As measured, KNa3Al4Si4O16 (nepheline, P63) has a size of the birefringence of 0.004 (at 589 nm). As measured, KNa3Al4Si4O16 (nepheline, P63) has a refractive index of 1.534 (at 589 nm, least principal value). According to r²SCAN, of the electrons alone, at long wavelengths, KNa3Al4Si4O16 [I-4] has a refractive index of 1.513 and a birefringence of 0.004. At the HSE06 level, YNb3S6 [Cm] shows a calculated least direct gap of 1.49 eV.